Hg2MnF6 [P-1] was studied in r²SCAN+U+rVV10, where its volume equals 14 Å³ per atom. Within r²SCAN+rVV10, VSI [Pnma] is found to have a density of 4.54 g/cm³, an energy above competing phases of 32 meV/atom and a cohesive energy of 4.13 eV/atom. Within r²SCAN, TiB4 [P63/mmc] is found to have a formation energy of -0.3 eV per atom. Within r²SCANh, GaTi2SbO8 [P21/c] is found to have a calculated band gap of 3.6 eV.